Calculated properties

gaseous Co(acnac)3, acnac: 4-methylamino-3-penten-2-onato
functional: ωB97M-V//PBE0-D3(BJ)
ground-state spin multiplicity, M = 2S + 1: 1

gaseous Sb(NMe2)⁻, anion of: (dimethylamido)antimony
functional: ωB97M-V//ωB97X-D3(BJ)
spin multiplicity of the lowest electronic state: 2